Computed values

LAK on r2SCAN geometries run on low-density a-InGaZnO₄ model with ρ = 5.53 g·cm⁻³, H atom (of a hydroxyl; nearest O at 0.965 and 2.54 Å; its O has In at 2.19 Å (which has 6 O), In at 2.20 Å (6 O)) at interstitial H (charge +1; as a hydroxyl; nearest metals In at 2.7 Å, In at 2.7 Å, Ga at 2.9 Å, In at 3.6 Å and Ga at 4.0 Å) (remark: such values missed their lab check, which had only other elements; a learned potential made the glass) finished: quadrupole coupling C_Q of ²H = 0.308 MHz, field-gradient asymmetry η = 0.04